Calculated properties

compound  space group  theory  result
Mg4As3  I-43d  r²SCAN  average atomic basin volume of magnesium from Bader analysis 6.3 Å^3; average atomic basin volume of arsenic from Bader analysis 36.8 Å^3
rhombohedral cesium rubidium rhodium fluoride Cs₂RbRh₃F₁₂  R3̄m, No. 166  r²SCAN  average atomic basin volume of cesium from Bader analysis 37.1 Å^3; average atomic basin volume of rubidium from Bader analysis 24.5 Å^3; average atomic basin volume of rhodium from Bader analysis 12.1 Å^3; average atomic basin volume of fluorine from Bader analysis 14.5 Å^3
triclinic C₂₁H₁₆Cl₂O  P1̄, No. 2  r2SCAN+rVV10  average atomic basin volume of carbon from Bader analysis 10.2 Å^3; average atomic basin volume of hydrogen from Bader analysis 6.7 Å^3; average atomic basin volume of oxygen from Bader analysis 17.5 Å^3; average atomic basin volume of chlorine from Bader analysis 30.7 Å^3
monoclinic niobium vanadium sulfide Nb₂VS₄  C2/m, No. 12  r²SCAN  average atomic basin volume of niobium from Bader analysis 13.1 Å^3; average atomic basin volume of vanadium from Bader analysis 10.2 Å^3; average atomic basin volume of sulfur from Bader analysis 21.3 Å^3
orthorhombic Cs₅GeP₃  Pnma, No. 62  r2SCAN+rVV10  average atomic basin volume of cesium from Bader analysis 37.1 Å^3; average atomic basin volume of germanium from Bader analysis 20.6 Å^3; average atomic basin volume of phosphorus from Bader analysis 40.3 Å^3
hexagonal Mg₅Ga intermetallic  P6̄m2, No. 187  r²SCAN  average atomic basin volume of magnesium from Bader analysis 16.9 Å^3; average atomic basin volume of gallium from Bader analysis 35.4 Å^3
orthorhombic SrZn₂Al₅ intermetallic  Immm, No. 71  r²SCAN  average atomic basin volume of strontium from Bader analysis 19.2 Å^3; average atomic basin volume of zinc from Bader analysis 24.4 Å^3; average atomic basin volume of aluminum from Bader analysis 16.9 Å^3
Nb2AsS10  P21212  r2SCAN+rVV10  average atomic basin volume of niobium from Bader analysis 12.2 Å^3; average atomic basin volume of arsenic from Bader analysis 14.4 Å^3; average atomic basin volume of sulfur from Bader analysis 26.3 Å^3